MgAg2In (space group Fm-3m) by PBE+D3 (remark: doubtful: the k-mesh, or the interpolation on it, may be too coarse) => density of states within about 0.2 eV of the Fermi energy 0.206 states/eV per atom, mean magnitude of the group velocity on the Fermi surface 14.51 10⁵ m/s
WMo3S8 (space group Cm) by rev-vdW-DF2 (remark: doubtful: it includes the strain energy of another functional's geometry) => E_form -1.02 eV atom⁻¹
Fe3GeS4O (space group P-6m2), on the lattice of V3GeS4O by DFT (PBEsol) => total magnetic moment per atom 1.24 Bohr magnetons per atom
TaNbCN (space group P3m1), at 2.5 GPa by DFT (PBE) => atomic volume 10.8 Å³/atom
AgPd6AuSn4 (space group C2/m), +2% biaxial strain in the (001) plane by DFT (PBEsol) => atomic volume 17.1 Å³/atom
NbVO5 (space group Pmn2_1) by DFT (r2SCAN) => harmonic mean of the directional hole effective masses 2.109 m₀
ZrTiO2 (space group P-6) by DFT (PBE) => E_form -2.57 eV atom⁻¹
HfZrWMo3 (space group R3m), -3% biaxial strain in the (0001) plane by PET-OMat-S (machine-learned potential) => atomic volume 17.7 Å³/atom
Ge4SSeTe2 (space group Pm) by r2SCAN+rVV10 => E_form -0.12 eV atom⁻¹
Sn6C (space group P-31c) by DFT (LDA) (remark: doubtful) => density of states within about 0.4 eV of the Fermi energy 0.518 states/eV per atom
PdCuSn2 (space group P-3m1) by SevenNet-0 (machine-learned potential) => compression modulus 90 GPa
Hf2Nb2VN5 (space group I4/mmm) by DFT (PBEsol) => spin polarization near the Fermi level 14.12 %, largest single-site spin moment (m_max) 0.944 μ_B
graphite (C) (space group P6_3/mmc), -2.4% biaxial strain in the (0001) plane by optB88-vdW => lowest zone-center optical phonon frequency (negative if imaginary) 33.83 cm⁻¹
ZrTa3Si4 (space group Pmm2) by DFT (PBE) (remark: doubtful: it includes the strain energy of another functional's geometry) => E_form -0.30 eV atom⁻¹
CaCdZnSb2 (space group P3m1), -1% biaxial strain in the (0001) plane by DFT (PBE) => atomic volume 27.7 Å³/atom
Bi2TiAlO6 (space group P4/mmm) by MACE-MPA-0 (machine-learned potential) => lowest zone-center optical phonon frequency (negative if imaginary) -160.5 cm⁻¹